First-principles data

When Ta₇WBTe (space group Cmcm) is calculated with the learned potential PET-MAD, at its own relaxed structure and not DFT's, the V_0 (MLIP-relaxed structure) is 17.44 Å³/atom, the formation energy from a machine learning potential at its own optimized geometries is -0.240 eV/atom and the machine-learned force field energy above the hull of competing phases at MLFF-optimised geometries is 51 meV/atom.

When Rb₂BiO₃ (space group Cm) is calculated with DFT (r2SCAN), the mass density is 5.48 g/cc, the decomposition energy ΔE_d (compound minus competing phases) is 51 meV/atom and the cohesive energy is 3.42 eV/atom.

When NiSn (space group P6/mmm) is calculated with DFT (PBE), the mass density is 8.35 g/cc, the decomposition energy ΔE_d (compound minus competing phases) is 34 meV/atom, the cohesive energy is 4.17 eV/atom and the density of states at the Fermi level is 0.68 per eV per atom.

When ScCoIrGa₄ (space group P4/mmm) is calculated with DFT (r2SCAN), the mass density is 9.07 g/cc, the cohesive energy is 4.43 eV/atom and the density of states at the Fermi level is 0.424 per eV per atom.

When TaW₂ (space group Cmcm) is calculated with DFT (PBE), the formation energy per atom is -0.11 eV/atom.

We ran DFT (r2SCAN) on BaSrO₂ (space group P4/mmm) and found that its mass density is 5.51 g/cc, its decomposition energy ΔE_d (compound minus competing phases) is 30 meV/atom and its cohesive energy is 5.22 eV/atom.

When RbKO (space group Pnma) is calculated with G0W0 with the Bethe-Salpeter equation (from r2SCAN), the calculated optical gap E_opt from G_0W_0 plus the Bethe-Salpeter equation is 3.94 eV, the lowest G₀W₀-BSE excitation energy at Q = 0 is 3.94 eV and the calculated binding energy of the exciton associated with the optical gap is 0.46 eV.

When LaPt₆B₄ (space group P6/mmm) is calculated with DFT (LDA), the magnetic moment per atom is 0.00 μ_B/atom.

When BaReO3Cl3 (space group P1) is calculated with DFT (r2SCAN), the magnetic moment per atom is 0.00 μ_B/atom.

When BeHPO₄·2H₂O (space group P1) is calculated with r2SCAN+rVV10, the formation energy per atom is -1.75 eV/atom.

We ran DFT (r2SCAN) on KAg₃O₂ (space group Ibam) and found that its mass density is 6.03 g/cc, its decomposition energy ΔE_d (compound minus competing phases) is 16 meV/atom and its cohesive energy is 3.03 eV/atom.

When Ba₂CoTaSe₆ (space group C2/m) is calculated with r2SCAN+rVV10, the magnetic moment per atom is 0.00 μ_B/atom.

We ran r2SCAN+rVV10 on BiI3-type VBr₃ and found that its conduction-band-edge exchange splitting ΔE_ex is 0.00 eV.

We ran r2SCAN+rVV10 on Li₂Pt₃S₄ (space group Immm) and found that its mass density is 7.73 g/cc, its decomposition energy ΔE_d (compound minus competing phases) is 168 meV/atom and its cohesive energy is 4.45 eV/atom.

We ran r2SCAN+U on SrCo2TeO6 (space group R3) and found that its average volume per atom is 12.0 Å³/atom.

When CsH (space group Cmcm) is calculated with hybrid DFT (HSE06), the calculated band gap E_g is 3.47 eV. When CsH (Fm-3m) is measured, the band gap is 4.4 eV (at zero pressure).

We ran DFT (r2SCAN) on CsGaSi3As4 (space group Cm) and found that its magnetic moment per atom is 0.00 μ_B/atom.

We ran DFT (r2SCAN) on Cr₂S₃ (space group P6₃22) and found that its average volume per atom is 16.6 Å³/atom.

When Sm₂Au₂CdH₂ (space group P4/mbm) is calculated with DFT (r2SCAN), the average volume per atom is 18.2 Å³/atom.

We ran r2SCAN+rVV10 on RbVHSe (space group P4/mmm) and found that its energy gain of the FM state over the most stable alternative spin configuration is -438 meV per magnetic atom.

When GeTe₂ (space group I-42d) is calculated with DFT (r2SCAN), the ε_elec from r2SCAN is 10.28.

We ran DFT (PBE) on LaBC8 (space group C2/m) and found that its average volume per atom is 11.9 Å³/atom.

We ran r2SCAN+U on Ba₂MnInO₅ (space group Ima2) and found that its calculated minimum direct band gap is 1.14 eV.

We ran HSEsol on K₂TiS₃ (space group Cmcm) and found that its magnetic moment per atom is 0.00 μ_B/atom.

When LiFeCl3 (space group P63/mmc) is calculated with DFT (PBE), the magnetic moment per atom is 0.00 μ_B/atom.

When LiGeBO₄ (space group I-4) is calculated with DFT (PBEsol), the formation energy per atom is -2.16 eV/atom.

When RbNiMoF₆ (space group F-43m) is calculated with DFT (r2SCAN), the average volume per atom is 15.0 Å³/atom.

When TiMnFe₄Si₂ (space group R-3m) is calculated with DFT (PBE), the formation energy per atom is -0.51 eV/atom.

When Zn₂BeMoN₄ (space group Pna2₁) is calculated with r2SCAN+rVV10, the magnetic moment per atom is 0.00 μ_B/atom.

We ran DFT (r2SCAN) on CaO₂ (space group P2/c) and found that its formation energy per atom is -2.16 eV/atom. In the lab, CaO2 (I4/mmm) shows a formation enthalpy of -652.7 kJ/mol (298 K).

We ran PBEsol+DMFT at 600 K with a fixed double counting on ScNi₄B₂ (space group P4₂/mnm) (double counting: fixed, kelvin: 600) and found that its magnetic-ion share of the DMFT DOS at the gap edge where that share is smaller (0 if gapless or if a wide band sets the gap) is 0.0 %.

When FeCoSi (space group Pnma) is calculated with DFT (r2SCAN), the bulk modulus is 199 GPa.